DFT results

1. KGeTe3 (P-1), (001) surface, 19.6 Å film: hybrid DFT (HSE06) ionization energy 3.77 eV
2. BaTiNiAs<sub>2</sub>, (100) thin film, ~12 Å thick, outermost Ti replaced by Hf: hybrid DFT (HSE06) magnetic moment 0.00 μB per atom
3. Mn<sub>6</sub>GeSi (P4/mmm), neutral Si antisite on the Mn site (next to 8 Mn and 4 Si), pure-element reservoirs, 32-atom supercell: r²SCAN+rVV10 formation energy -0.89 eV
4. MoFePt<sub>14</sub> (P4/mmm), neutral Mo antisite on the Pt site (site 3 of 5), pure-element reservoirs, 32-atom supercell: r²SCAN+rVV10 (remark: doubtful: it includes the strain energy of another functional's geometry) formation energy -0.98 eV
5. SrPd2InSn (P4/nmm): SevenNet-l3i5 (machine-learned potential) (remark: without LO-TO splitting) highest optical phonon frequency at Γ 153 cm⁻¹
6. Al<sub>6</sub>SO<sub>2</sub>Se<sub>6</sub> (Imm2): DFT (r2SCAN) calculated bandgap energy 3.52 eV
7. La<sub>6</sub>SbBi<sub>5</sub> (C2/m): DFT (r2SCAN) calculated bandgap energy 0.00 eV
8. Cs<sub>3</sub>TeO<sub>3</sub>F<sub>3</sub> (R3), substitutional N impurity at the O site, 1 of 9 replaced: DFT-PBEsol calculated energy gap between occupied and unoccupied states 0.394 eV
9. KAuCl2 (P63/mmc), (11-20) surface, 9.9 Å film: DFT (r2SCAN) ionization energy 6.21 eV
10. HfTa2SnSe8 (P2/m): r²SCAN-L electronic density of states near the Fermi level (within about 0.4 eV) 0.230 states/eV per atom
11. ScCoGe (P-62m): MACE-MPA-0 (machine-learned potential) Hill-averaged shear modulus G<sub>H</sub> 60.03 GPa, E<sub>VRH</sub> 155.7 GPa, elastic modulus C<sub>11</sub> 193.8 GPa, elastic modulus C<sub>12</sub> 88.05 GPa, elastic modulus C<sub>13</sub> 102.7 GPa, elastic modulus C<sub>33</sub> 174.3 GPa
12. CaZn<sub>2</sub>GaAl, (100) thin film, film thickness ca. 10 Å, Miller indices {100} referred to the underlying tetragonal lattice: DFT (r2SCAN) electronic density of states near the Fermi level (within about 0.2 eV) 0.369 states/eV per atom
13. (100) RbAgO<sub>2</sub> surface (Cmcm), 9.3 Å thin film: r²SCAN+rVV10 electron affinity (EA) 2.78 eV
14. KCdBiCl<sub>6</sub> (P312), neutral F at an interstitial site, pure-element reservoirs, 27-atom supercell: DFT-PBEsol formation energy -0.84 eV
15. PtGaSi (P4/nmm), neutral Pt antisite on the Si site, 24-atom host supercell: DFT-PBEsol electronic density of states near the Fermi level (within about 0.4 eV) 0.376 states/eV per atom
16. Rb2PdBr4Cl2 (I4/mmm), (101) surface, 5.9 Å film: hybrid DFT (HSE06) surface formation energy 0.06 J/m2